Computed values

Task: estimate the r²SCAN result for the NbTi2C3(10-10) surface (space group P-3m1) (10.7 Å thick film).
Answer: mean nearest-neighbour (NN) spacing 2.081 angstrom, film thickness measured between the outermost atomic centers 9.518 angstrom and min. internuclear distance 1.990 angstrom

Q: What does r²SCAN give for Hf7PdN8 (space group Cm) (close pair) (remark: doubtful)?
A: The pair interaction energy E_int (negative values indicate attraction) is -0.576 eV.

Task: estimate the HSE result for a neutral vacancy on the Ni sublattice in Ni6BSn2 (space group Fm-3m) (36-atom supercell).
Answer: electronic density of states near the Fermi level (within about 0.4 eV) 0.391 states/eV per atom

Task: estimate the PET-OMat-S (machine-learned potential) result for the HfZrCoNi(1 1 0) surface (space group Amm2) (3.8 Å thick film).
Answer: specific surface energy 1.76 J m-2